{"formula": "Li4TaNb3O12", "sg": "R3", "xc": "r2SCAN shifted to the HSE06 gap", "direct absorption onset at α = 1 μm⁻¹ [eV]": 5.11, "calculated absorption onset relative to the band gap [eV]": 0.07, "direct absorption onset at α = 10 μm⁻¹ [eV]": 5.33, "direct optical absorption coefficient α at λ = 589 nm [per μm]": 0.00, "η_max of an ideal 0.5 μm thick solar cell (direct transitions only) [%]": 0.0}
{"formula": "C10H12N2O6S2", "sg": "P21/c", "xc": "r2SCAN+rVV10 shifted to the HSE06 gap", "direct absorption onset at α = 1 μm⁻¹ [eV]": 3.59, "calculated absorption onset relative to the band gap [eV]": 0.00, "direct absorption onset at α = 10 μm⁻¹ [eV]": 3.97, "direct optical absorption coefficient α at λ = 589 nm [per μm]": 0.00, "η_max of an ideal 0.5 μm thick solar cell (direct transitions only) [%]": 0.9}